Q: What does PBEsol + Boltzmann transport with a constant relaxation time give for Hf3Cu4Si4 (Immm) (r2SCAN structure, axes a < b < c) (remark: the same calculation in r2SCAN missed its lab check on Hall coefficients for a constant mean free path)?
A: The ordinary weak-field Hall coefficient at 295 K (negative if electron-like) (field along a) is -0.237 ×10⁻¹⁰ m³/C, the ordinary weak-field Hall coefficient at 295 K (negative if electron-like) (field along b) is 3.48 ×10⁻¹⁰ m³/C, the ordinary weak-field Hall coefficient at 295 K (negative if electron-like) (field along c) is 7.44 ×10⁻¹⁰ m³/C and the ordinary weak-field Hall coefficient at 295 K (negative if electron-like) (averaged over directions) is 3.56 ×10⁻¹⁰ m³/C.

Task: estimate the r2SCAN+rVV10 result for one Sb atom on free-standing monolayer 1H-WS2 with one S vacancy in the upper face (where it lands from below) (remark: this method missed its lab check).
Answer: height above the sheet's mid-plane -4.72 Å

Task: estimate the DFT-LDA result for Lu/Nb co-doped tetragonal Hf0.5Zr0.5O2 (P42/nmc) with 12.5% Lu and 12.5% Nb on the cation sites (no applied stress, one SQS realization with cell contents Hf12Zr12Lu4Nb4O64) (remark: not checked against measurements).
Answer: computed band gap (counting any defect levels) 3.00 eV

Task: estimate the r2SCAN+rVV10 result for the reaction C2H3O2* + H* → AcOH at a full inhibitor layer of acetic acid (bound by AcOH + OH* → C2H3O2* + H2O; 3.4 per nm²) on model native oxide of W: a-WO3, 4.1 OH nm⁻² (1.46 nm² periodic slab model) (remark: this method missed its lab check on layers' densities and losses; one patch of a glass that a learned potential made).
Answer: reaction energy (to the adsorbed products) 0.64 eV, reaction energy (to the separated products) 1.48 eV and desorption energy of the gaseous product 0.85 eV

Q: What does PBE0-D3(BJ) give for the gas-phase reaction Ti(MeCp)(OtBu)3 → Ti(MeCp)(OH)(OtBu)2 + Me2C=CH2?
A: The magnitude of the transition state's imaginary frequency is 1070 cm-1, the C-H distance in the transition state (breaking bond) is 1.203 Å, the O-C distance in the transition state (breaking bond) is 2.309 Å and the O-H distance in the transition state (forming bond) is 1.530 Å.

Task: estimate the r2SCAN-D4//ωB97X-D3(BJ) result for the reaction RuCl3(g) → RuCl2(g) + Cl(g) (remark: not checked against measurements).
Answer: bond dissociation energy at 0 K 2.79 eV

Q: What does GGA-PBEsol give for NaCl-type AlN with 16.7% Ca and 16.7% Si substitution on the cation sublattice (no applied stress, one SQS realization with cell contents Al32Ca8Si8N48) (remark: not checked against measurements)?
A: The lattice constant a is 4.218 Å.

Task: estimate the transition-state theory on r2SCAN+rVV10 result for MoCl5 adsorbed on a full inhibitor layer of HCOOH (bound by HCOOH → CHO2* + ½ H2; 5.6 per nm²), less one molecule per cell, on bare TiN(100) (1.78 nm² cell) (remark: not checked against measurements; with estimated vibrations).
Answer: Arrhenius activation energy of molecular desorption (400 °C) 2.88 eV, log10 of the prefactor of molecular desorption in s⁻¹ (400 °C) 19.3, log10 of the rate constant of molecular desorption in s⁻¹ (250 °C) -8.5, log10 of the rate constant of molecular desorption in s⁻¹ (400 °C) -2.3 and log10 of the rate constant of molecular desorption in s⁻¹ (550 °C) 1.6

Q: What does r2SCAN+rVV10 give for the reaction [C2H3O2]* + Mo(CO)6 → [C2H3O2]Mo(CO)5* + CO at a full inhibitor layer of acetic acid (bound by AcOH → C2H3O2* + ½ H2; 7.4 per nm²) on clean (110) surface of tungsten (1.48 nm² periodic slab model)?
A: The Bader charge of the reacting O atom at the transition state is -1.26 e, the Bader charge of the reacting Mo atom at the transition state is 1.43 e and the Bader charge of the reacting C atom at the transition state is 1.14 e.

Q: What does HSE give for Ga monovacancy in a free-standing GaSe monolayer?
A: The most stable charge with Fermi level in mid gap is -1 e, the highest stable charge is 1 e and the lowest stable charge is -1 e.

Task: estimate the HISS result for a zirconium vacancy defect in monoclinic hafnium zirconate (HfZrO4) (Pc) (M_tot = 1 μ_B at q = -1, M_tot = 0 μ_B at q = -2) (remark: such values missed their lab check).
Answer: emission width at 0 K (electron capture at charge -1) 0.65 eV

Q: What does r2SCAN+rVV10 give for the (10-10) 180° domain wall in wurtzite Ga0.750Sc0.250N (zigzag IDB*, single disorder realization, 216 sites) (remark: not checked against measurements)?
A: The wall energy is 229 mJ/m².

Task: estimate the scalar-relativistic r2SCAN result for an isolated pair of neutral O and Ru atoms (lowest electronic state found, head-on collision, by centre-of-mass energy) (remark: not checked against measurements).
Answer: distance of closest approach (at 1 eV) 1.305 Å, distance of closest approach (at 3 eV) 1.262 Å, distance of closest approach (at 10 eV) 1.160 Å, distance of closest approach (at 30 eV) 1.014 Å, distance of closest approach (at 100 eV) 0.819 Å and distance of closest approach (at 300 eV) 0.641 Å

Q: What does ωB97M-V/SMD//B3LYP-D4 give for the aqueous cleavage of the Si-Cl bond of Si(SiH3)3-Cl (a cluster model of silicon after a halogen's etch) by acid hydrolysis with H3O⁺ (3 further explicit waters, etchant at 1 mol/L, associative path) (remark: this method missed its lab check; the change with temperature is unreliable; probably too high, as the hydronium must stay beside the bond)?
A: The Gibbs energy barrier at 80 °C (largest rise from the reactants or any minimum reached first) is 90.1 kJ/mol, the log10 of the Eyring rate per bond in s⁻¹ (80 °C, 1 mol/L of etchant) is -0.5, the Gibbs energy barrier at 160 °C (largest rise from the reactants or any minimum reached first) is 107.2 kJ/mol and the log10 of the Eyring rate per bond in s⁻¹ (160 °C, 1 mol/L of etchant) is 0.0.

Q: What does r²SCAN give for a free-standing (0001) slab, 0.99 nm thick, of hexagonal tungsten monocarbide (WC) (P-6m2) (7 atomic layers, W-terminated on both sides, T = 300 K, transport along [11-20]) (remark: not checked against measurements)?
A: The ballistic conductance per width (Fermi level shifted by -0.2 eV) is 6.44 G₀/nm, the ballistic conductance per width (Fermi level shifted by -0.1 eV) is 6.42 G₀/nm, the ballistic conductance per width (Fermi level shifted by +0.1 eV) is 5.43 G₀/nm and the ballistic conductance per width (Fermi level shifted by +0.2 eV) is 4.52 G₀/nm.

Task: estimate the PBEsol ΔSCF on r2SCAN+rVV10 geometries result for a Si atom (bonded to H and 3 C) of intact adsorbed SiHMe3 on clean Si(100)-p(2×2) with buckled dimers (adsorbed at a surface density of 0.85 × 10¹⁴ per cm²) (remark: its lab check passed, but had no case like this; less sure, as electrons probably drifted into a level that the hole pulls down).
Answer: core-level Si 2p3/2 binding energy (from the vacuum level of the adsorbate-free surface, calibrated to one measured line) 105.87 eV and core-level Si 2p3/2 binding-energy shift (relative to the substrate's own line) 1.53 eV

Q: What does RPBE//rev-vdW-DF2 give for HCHO adsorbate on the aluminum-terminated (001) face of θ-CuAl2 (remark: the same calculation in rev-vdW-DF2 missed its lab check)?
A: The adsorption energy (negative if bound) is -1.89 eV and the formation energy (against CH4(g), H2O(g) and H2(g)) is 0.48 eV.

Task: estimate the LAK on r2SCAN geometries result for an O atom (bonded to 2 In and 1 Ga; 2.69 Å from the defect) at an O vacancy (charge 0; the missing O was bonded to 1 In and 2 Ga; nearest metals Ga at 1.3 Å, Ga at 1.6 Å, In at 2.2 Å, In at 3.4 Å and Ga at 3.4 Å) in amorphous multicomponent oxide with In, Ga and Zn cations in a mole ratio of 1:4:1 (remark: such values missed their lab check; a learned potential made the glass).
Answer: quadrupole coupling C_Q of ¹⁷O 4.75 MHz

Task: estimate the HSE06 (partly with r2SCAN force constants) + T-matrix and Boltzmann transport result for tellurium replacing phosphorus in indium monophosphide (InP) (q = +1, n_def = 1 × 10²⁰ cm⁻³, no scattering by free carriers) (remark: the same calculation in r2SCAN missed its lab check on dopants that give free carriers; the defect's scattering is probably a little low).
Answer: mean phonon-defect scattering rate from the force-constant change alone (0.5 THz) 0.0088 ns⁻¹, mean phonon-defect scattering rate from the force-constant change alone (1 THz) 0.29 ns⁻¹, mean phonon-defect scattering rate from the force-constant change alone (1.5 THz) 7.5 ns⁻¹, mean phonon-defect scattering rate from the force-constant change alone (2 THz) 33 ns⁻¹ and mean phonon-defect scattering rate from the force-constant change alone (3 THz) 11 ns⁻¹

Q: What does r²SCAN give for an O atom (bonded to 1 In, 2 Ga and 1 Zn; to 1 In, 1 Ga and 1 Zn without the defect; 2.36 Å from the defect) at an O vacancy holding two H (charge +2; as one H on metal and a hydroxyl; the missing O was bonded to 2 In, 1 Ga and 1 Zn; nearest metals Ga at 1.7 Å, Zn at 2.2 Å, In at 2.3 Å, In at 2.3 Å and In at 3.7 Å) in melt-quenched amorphous InGaZnO4 (quench rate 270 K/ps) (remark: such values missed their lab check; a learned potential made the glass; the sign means little, as η is near 1)?
A: The quadrupole coupling C_Q of ¹⁷O is 1.31 MHz and the field-gradient asymmetry η is 0.99.

Task: estimate the r2SCAN+rVV10 result for one H2O molecule in glassy Sc2O3 (solute at rest in its lowest-energy site in one amorphous cell, centred 2.03 Å from the nearest atom of the solute-free host, minimum solute–host separation r(H–O) = 1.34 Å) (remark: a learned potential made the glass; bonds of the glass change; for the intact gas, which may also react with the glass).
Answer: Bader charge of the molecule -0.11 e, longest bond length in the molecule 1.075 Å, largest displacement of an atom of the glass 0.70 Å and strain energy of the glass 1.47 eV

Q: What does GGA-PBEsol give for 2-atom Pt cluster on clean W2N(001) in the tetragonal β-Mo2N structure type (most stable of the structures adsorbed flat) (remark: the surface is metastable, as it has a lower form)?
A: The shortest Pt-Pt distance within the cluster is 2.88 Å, the shortest distance to a surface N atom is 2.01 Å, the net Bader charge on the cluster is -1.21 e, the net Hirshfeld spin moment on the cluster is 0.0 μB and the adhesion energy against the free cluster frozen in this shape (positive if bound) is 9.79 eV.

Task: estimate the r2SCAN+rVV10 result for AlMe2Cl adsorbed on α-cristobalite SiO2(101) with 4.9 F per nm² (molecular adsorption, coverage 0.61 nm⁻²).
Answer: shortest bond from adsorbate Al to surface F 2.12 Å and largest change in Al-Cl bond length on adsorption 0.042 Å

Q: What does rev-vdW-DF2 give for an ordered monolayer of the thiol C12H26S (R-SH → RS* + H*, R = dodecyl, H* on a surface anion) on bare (0001)-oriented α-Al2O3 substrate (remark: this kind of calculation missed its lab check)?
A: The packing density with the lowest energy per molecule (out of 2.56, 3.41 and 5.11) is 2.56 molecules/nm².

Q: What does PBE0-D3(BJ) give for the gas-phase reaction MoO2(OMe)2 → MoO2(OMe) + OMe?
A: The Mo-O distance to the leaving ligand in the reactant is 1.855 Å, the total Wiberg-Mayer bond order to the leaving ligand is 0.86, the relaxed force constant of the bond that breaks is 414 N/m, the Bader charge on the leaving ligand in the reactant is -0.50 e and the electronic dissociation energy to unrelaxed fragments is 426 kJ/mol.

Q: What does GGA-PBEsol give for an Cu vacancy in the (311) surface of fcc Cu (bulk-truncated surface) (remark: the same calculation in r2SCAN missed its lab check on pure metals' adatoms)?
A: The migration barrier (along [0-11]) is 0.59 eV, the activation energy of diffusion, formation plus migration (along [0-11]) is 0.90 eV, the migration barrier (across [0-11]) is 0.94 eV and the activation energy of diffusion, formation plus migration (across [0-11]) is 1.25 eV.

Task: estimate the GGA-PBEsol result for the band of the rock of CH3 bonded to N (the highest in wavenumber of 3 such; 3 modes per cell) at the reacting site after the step N-H* + Hf(NMe2)4 → N-Hf(NMe2)3* + HNMe2 on β-Si3N4(0001) with surface densities of 6.0 nm⁻² for NH2 and 6.0 nm⁻² for NH (slab model with a cell area of 1.5 nm²) (remark: not checked against measurements; the product may have lower forms).
Answer: infrared intensity (per cell, field normal to the surface) 13 km/mol

Task: estimate the HSE06-D3(BJ) on r2SCAN+rVV10 geometries result for a parallel bilayer of GaSe-type AlS on H-MoTe2 midway between AbA BccB and AbA CaaC stacking (stacking listed bottom to top, anions in uppercase, layers strained to a common in-plane lattice constant) (remark: not checked against measurements).
Answer: electrostatic potential step (vacuum above minus below) 57.4 mV

Q: What does r2SCAN+rVV10 give for a near-interface Si dangling bond with three C neighbours in SiO2 on the polar 4H-SiC surfaces (0.8 Å into the 4H-SiC from interface 1, the Si face, (0001), of 4H-SiC against SiO2, total charge 0, reaction: Si• + HF → Si-F + H) (remark: one path at one site in one model; the released atom ends up bonded, not free; not checked against measurements)?
A: The reaction energy (final less initial state) is -1.77 eV.

Task: estimate the DFT-LDA result for polar orthorhombic (Pca21) Hf0.5Zr0.5O2 with Y on 6.25% of the cation sites and compensating vacancies on 1.56% of the O sites (clamped to the polar phase's (111) plane at +3% biaxial strain, in its own lowest orientation, one quasi-random Hf15Zr15Y2O63 cell) (remark: not checked against measurements).
Answer: energy relative to the polar Pca21 film 0.0 meV per formula unit

Q: What does RPBE give for an O vacancy near the interface of SiO2 on relaxed Si0.25Ge0.75(001) (0.1 Å into the Si0.25Ge0.75 from interface 1, total charge 0, reaction: Si-Si + H2 → Si-H + H-Si) (remark: one path at one site in one model; the reactants have a lower arrangement; not checked against measurements)?
A: The forward barrier is 1.53 eV and the reaction energy (final less initial state) is -0.02 eV.

Q: What does r²SCAN give for an O atom (bonded to 1 In and 2 Zn; 2.87 Å from the defect) at an O vacancy holding two H (charge +2; as one H on metal and a hydroxyl; the missing O was bonded to 1 In and 2 Zn; nearest metals Zn at 1.9 Å, In at 2.2 Å, Zn at 2.4 Å, In at 3.1 Å and Zn at 3.6 Å) in amorphous In-Ga-Zn oxide (In:Ga:Zn = 2:1:3) (remark: not checked against measurements; a learned potential made the glass; without the cell's charged background, about 0.2 eV higher per unit of positive charge; with the core hole its sign may differ)?
A: The initial-state O 1s binding-energy shift (relative to its element's mean in the defect-free film) is 0.07 eV and the initial-state O 1s binding-energy shift (relative to the same atom without the defect) is 0.56 eV.